r2SCAN gives an Al–S defect pair (Al_Hf–S_O) in monoclinic hafnium dioxide [P2₁/c] (net charge +3, at the O lattice position having 3 Hf atoms 2.04 to 2.14 Å away) a Bader charge of O (one atom 3.2 Å from the defect's centre) of -1.30 e, a Bader charge of O (one atom 3.3 Å from the defect's centre) of -1.30 e, a Bader charge of O (one atom 3.4 Å from the defect's centre) of -1.30 e, a Bader charge of O (one atom 3.5 Å from the defect's centre) of -1.42 e, a Bader charge of Hf (one atom 3.6 Å from the defect's centre) of 2.68 e and a Bader charge of Hf (mean over 2 atoms 3.7 Å from the defect's centre, the lower in value of 2 sorts there) of 2.63 e.